DFT results

Task: estimate the r2SCAN meta-GGA result for Al4Zr2C5 [R-3m] (-1.5% equibiaxial strain in (10-10)).
Answer: strain perpendicular to the (10-10) plane 0.790 %

Q: What does r2SCAN meta-GGA give for TiNb3CN3 [R3m] (-1.5% equibiaxial strain in (10-10))?
A: The strain perpendicular to the (10-10) plane is 1.155 %.

Task: estimate the r2SCAN meta-GGA result for BaZrN2 [R-3m] (-1.6% equibiaxial strain in (10-10)).
Answer: strain perpendicular to the (10-10) plane 0.912 %

Task: estimate the r2SCAN meta-GGA result for CrB2 [R-3m] (-1.2% biaxial strain in the (10-10) plane).
Answer: strain perpendicular to the (10-10) plane 0.498 %

Q: What does r2SCAN meta-GGA give for Rb2KAg3Sb2 [R-3m] (+1% equibiaxial strain in (10-10))?
A: The strain perpendicular to the (10-10) plane is -1.103 %.

Task: estimate the r2SCAN meta-GGA result for Ru3Ir2Ni2 [R-3m] (+2% equibiaxial strain in (10-10)).
Answer: strain perpendicular to the (10-10) plane -1.228 %

Q: What does HSE06 hybrid DFT give for Cs2Rb2KCuSb2 [R-3m] (+1% equibiaxial strain in (10-10))?
A: The strain perpendicular to the (10-10) plane is -0.809 %.

Task: estimate the DFT (PBEsol) result for Ti3TaC2N2 [R-3m] (+2.25% equibiaxial strain in (10-10)).
Answer: strain perpendicular to the (10-10) plane -1.254 %

Task: estimate the r2SCAN meta-GGA result for CaSn2Bi2 [R-3m] (-2% equibiaxial strain in (10-10)).
Answer: strain perpendicular to the (10-10) plane 1.375 %

Task: estimate the r2SCAN meta-GGA result for Mg2Cd3Se3Te2 [R3m] (-4.5% equibiaxial strain in (10-10)).
Answer: strain perpendicular to the (10-10) plane 4.819 %

Q: What does r2SCAN meta-GGA give for ordered YP0.8Sb0.2 [R-3m] (-4.5% equibiaxial strain in (10-10))?
A: The strain perpendicular to the (10-10) plane is 3.361 %.

Task: estimate the DFT (PBEsol) result for MgZnSSe [R3m] (-1% biaxial strain in the (10-10) plane).
Answer: strain perpendicular to the (10-10) plane 0.954 %